| compound | space group | method | result |
|---|---|---|---|
| TlBa2LaO5 | Cmc2_1 | r²SCAN | average Tl Bader charge 1.39 e; average Ba Bader charge 1.54 e; average La Bader charge 2.04 e; average O Bader charge -1.30 e |
| V5O12 | P21/c | r2SCAN+U | ratio of bulk modulus to shear modulus 1.40; vl 5.63 km/s; transverse sound velocity 3.40 km/s; mean sound velocity vm 3.76 km/s; Debye characteristic temperature 457 K; minimum phonon thermal conductivity 1.2 W m⁻¹ K⁻¹ |
| CuAg2Al6 | Immm | r²SCAN | G 41.7 GPa; Young's modulus (Y) 109 GPa; Poisson ratio (ν) 0.31; theoretical density 4.65 g/cc; bulk modulus 97.2 GPa; universal anisotropy index (5G_V/GR + KV/KR − 6) 0.66 |
| SrFe(AsO4)2 | C2/m | r2SCAN+U | zz component of the As electric-field-gradient tensor in its principal axis system -6.57 ×10²¹ V/m²; ηQ(As) 0.93; magnitude of CQ(As) 49.4 MHz; highest-frequency As NQR line 28.0 MHz |
| CsTl2MnI8 | P2/m | r2SCAN+U+rVV10 | distance between the nearest manganese and iodine atoms 2.84 angstrom; dNN(I–I) 3.31 angstrom; distance between the nearest thallium and iodine atoms 3.48 angstrom; distance between the nearest cesium and iodine atoms 3.81 angstrom |
| PtTlH4 | C2/c | r²SCAN | unscreened Drude ħω_p 1.81 eV; lowest principal unscreened plasma frequency 0.74 eV; solar absorptance of an opaque sample 70 %; luminous transmittance T_lum for a 10 nm thin film 71 %; spectral width of the indefinite-permittivity range 0.98 eV; average imaginary part of the interband relative permittivity (800–2500 nm) 4.4 |
| Sr2NiCmO6 | Fm-3m | r2SCAN+U | magnitude of the spin contribution to the nickel magnetic moment in the presence of SOC 1.33 μ_B; absolute local spin moment on curium including SOC 4.52 μ_B; spin contribution to the total magnetic moment with SOC 5.86 μB per formula unit |
| Sc5Pt2Au2 | Cmce | r²SCAN | net magnetization 0.09 μ_B/atom |